the reaction CHCO* → CH* + CO* on Ni(111) by rev-vdW-DF2 (remark: not checked against measurements) → reaction energy E$_{rxn}$, non-interacting separate adsorbates -0.83 eV
CH3F adsorbed on TiN(111), with a full layer of NH in the places of the next N, coverage 1.08 per nm², intact by r²SCAN+rVV10 (remark: an idealized termination) → shortest non-bonded adsorbate F to surface H distance 2.44 Å, maximum adsorption-induced C–F bond length change 0.007 Å, maximum adsorption-induced C–H bond length change -0.001 Å
gas-phase reaction e + SeS → S⁺ + Se + 2e by B2GP-PLYP-D3(BJ)//ωB97X-D3(BJ) (remark: not checked against measurements) → 0 K thermochemical threshold energy 14.03 eV
the reaction CHNH2* → CNH2* + H* on Mo(110) by harmonic transition-state theory on RPBE//rev-vdW-DF2 → log10 of the rate constant of the forward reaction in s⁻¹ at 200 °C 10.5, log10 of the rate constant of the forward reaction in s⁻¹ at 300 °C 10.9, log10 of the rate constant of the forward reaction in s⁻¹ at 400 °C 11.3, log10 of the reverse rate constant in s⁻¹ at 300 °C, per site at unit coverages 5.4
gaseous TeH(SH), name: hydrido(sulfanyl)tellurium by PBE0-D3(BJ)//ωB97X-D3(BJ) (remark: not checked against measurements) → vertical IE 8.86 eV, adiabatic IP 8.34 eV, vertical electron affinity 0.16 eV, adiabatic electron affinity E$_{ea}$ 1.11 eV, vertical photodetachment energy of the anion 2.00 eV
gaseous NHBr, name: bromohydridonitrogen by B2GP-PLYP-D3(BJ)//ωB97X-D3(BJ) (remark: not checked against measurements; a ground state's spin is unsure) → adiabatic IP 10.13 eV
InP, O substitutional on P, charge 0, spin 1/2, about Td symmetry, nucleus: P with 4 In at 2.56 Å, 10.22 Å from the atom with the most spin, mean of 4 alike by r²SCAN on HSE06 geometries (remark: the isotropic part lacks core polarization) → A$_{iso}$(³¹P) 4.40 MHz, dipolar ³¹P hyperfine coupling T (A∥ = A$_{iso}$ + 2T) 0.08 MHz
amorphous In-Ga-Zn oxide (In:Ga:Zn = 3:1:1), O atom (neighbours In at 2.03 Å (which has 5 O), In at 2.04 Å (4 O), In at 2.15 Å (6 O); 2.81 Å from the defect) at an O vacancy holding one H (charge -1; as H on metal; the missing O was bonded to 3 In and 1 Ga; nearest metals Ga at 1.7 Å, In at 2.4 Å, In at 2.6 Å, In at 2.9 Å and In at 3.4 Å) by r²SCAN ΔSCF (remark: not checked against measurements; a learned potential made the glass; it may ionize in a larger cell; metals trap two of the electrons, and in HSE06 such forms are almost never as stable as charge +1; includes a lasting rearrangement of the glass; without the cell's charged background, about 0.2 eV higher per unit of positive charge) → O 1s core-level binding energy shift relative to the O average in the defect-free film -1.09 eV
amorphous Ta$_2$O$_5$ with 4.7×10¹⁴ OH/cm², reaction O-H* + MoO2Cl2 → O-MoOCl2(OH)* at a full inhibitor layer of ethanol (bound by EtOH + OH* → C2H5O* + H2O; 4.7 per nm²), less one molecule per cell,, A = 1.27 nm², P = 10 Pa by transition-state theory on r²SCAN+rVV10 (remark: not checked against measurements; one patch of a glass that a learned potential made; the product can fall back, so it assumes a further step that takes 1 s; the slab has a lower form; with estimated vibrations) → log10 of the net turnover frequency in s⁻¹ at 250 °C, neglecting competing reactions -7.5, log10 of the net turnover frequency in s⁻¹ at 400 °C, neglecting competing reactions -8.9, log10 of the net turnover frequency in s⁻¹ at 550 °C, neglecting competing reactions -9.8
Si(100)-(2×1):H with H–Si–Si–H dimers, surface Si atom (bonded to H and 2 Si, and to C of the adsorbate; 0.1 Å above the adsorbate-free surface's top heavy atom; one of 2 alike) beside reacted C2H2 (inserted into a surface Si-Si bond), adsorbate coverage of 0.85 per nm² by r²SCAN+rVV10 (remark: other products may be lower) → bond length d(Si-H) 1.49 Å, d_Si-Si 2.35 Å, r(Si_surf–C_ads) 1.87 Å
HfCl4 adsorbed on bare NiO(100), coverage 0.73 per nm², intact by RPBE-D3//r²SCAN+rVV10 (remark: not checked against measurements; no Hubbard U) → adsorption energy, negative when adsorption is favourable -2.30 eV
methylated amorphous SiO$_2$ as a model for SiOCH, with 2.8 Si–CH$_3$ nm⁻² and 1.4 OH nm⁻², reaction O-H* + Ru(C6H6)(chd) → O-Ru(chd)(C6H6·H)* (Ru(C6H6)(chd) = (benzene)(1,3-cyclohexadiene)ruthenium), A = 1.45 nm², P = 10 Pa by transition-state theory on rev-vdW-DF2//r²SCAN+rVV10 (remark: this method missed its lab check on sticking probabilities; a higher saddle may lie on the way; a lower path may exist; one patch of a glass that a learned potential made; the product can fall back, so it assumes a further step that takes 1 s; the slab may have a lower form; with estimated vibrations) → log10 of the net turnover frequency in s⁻¹ at 150 °C, neglecting competing reactions -17.7, log10 of the net turnover frequency in s⁻¹ at 250 °C, neglecting competing reactions -17.3, log10 of the net turnover frequency in s⁻¹ at 350 °C, neglecting competing reactions -17.1, log10 of the net turnover frequency in s⁻¹ at 450 °C, neglecting competing reactions -16.9
ZnO, As substitutional on O, charge 0, spin 1/2, about Cs symmetry, nucleus: Zn with 3 O at 1.96 to 1.98 Å and 1 As at 2.35 Å, 2.35 Å from the atom with the most spin by HSE06 (remark: the isotropic part lacks core polarization) → ⁶⁷Zn A-tensor principal value closest to zero 1.72 MHz, ⁶⁷Zn principal hyperfine coupling constant (intermediate in magnitude) 3.60 MHz, zinc-67 hyperfine interaction along the principal axis of strongest coupling 16.2 MHz
amorphous Si2N2O, one N2 molecule, at one cell's lowest site, centred 3.21 Å from the nearest atom of the undisturbed glass, closest contact N to O 3.08 Å, at rest by r²SCAN+rVV10 (remark: a learned potential made the glass; for the intact gas, which may also react with the glass) → rigid-host harmonic ω$_{max}$ of the guest 2490 cm^-1, harmonic wavenumber ν̃ of the 2nd highest guest mode in a rigid glass matrix 140 cm^-1, harmonic wavenumber ν̃ of the 3rd highest guest mode in a rigid glass matrix 120 cm^-1, 4th highest harmonic frequency of the guest (host atoms fixed) 90 cm^-1, 5th highest harmonic frequency of the guest (host atoms fixed) 80 cm^-1, 6th highest harmonic frequency of the guest (host atoms fixed) 60 cm^-1
clean tungsten (110) surface, ordered monolayer of the sulfonic acid C6H6O3S (R-SO3H → RSO3* + ½ H2, R = phenyl), coverage 4.04 molecules nm⁻², 2 per surface cell by rev-vdW-DF2 (remark: this kind of calculation missed its lab check) → monolayer height, measured from the uncoated surface's highest atom to the molecules' highest atom with H omitted 7.2 Å
IrAl (Pm-3m), free-standing 0.43 nm thick (111) film, 5 atomic layers, both faces Al-terminated, 300 K, current along [10-1] by PBEsol on rescaled r²SCAN geometries (remark: not checked against measurements) → ballistic Landauer conductance per unit width at μ − E$_F$ = -0.2 eV 5.01 G₀/nm, ballistic Landauer conductance per unit width at μ − E$_F$ = -0.1 eV 4.88 G₀/nm, ballistic Landauer conductance per unit width at μ − E$_F$ = +0.1 eV 3.05 G₀/nm, ballistic Landauer conductance per unit width at μ − E$_F$ = +0.2 eV 2.99 G₀/nm